amorphous InGaZnO4 with 6.9 OH per nm², Al atom (in AlCl; bonded to Cl, and to 3 O of the surface) of the adsorbed product of the step O-H* + O-AlMeCl* → (O)2AlCl* + CH4 (earlier: AlMe2Cl monomer binds at O-H and loses Me as CH4), coverage 0.86 per nm² by r2SCAN+rVV10 (remark: one small patch, and a learned potential made the glass; the surface is metastable, as it has a lower form; the product may have lower forms) → Al–Cl bond length 2.16 Å, length of the shortest bond from aluminum to surface oxygen 1.73 Å, longest Al–O bond length to the surface 1.80 Å, perpendicular height above the outermost heavy atom of the adsorbate-free substrate -0.1 Å